Computed values

Ge2 Li1 Mo1 O6 in C2/c | r2SCAN+U | energy of formation: -2.01 eV per atom